Computed values

According to WC, the (0 0 1) CoPTe surface (space group P2_13) (film 8.6 angstroms in thickness) (remark: doubtful: it includes the strain energy of another functional's geometry) has a surface energy σ of 0.99 J m-2.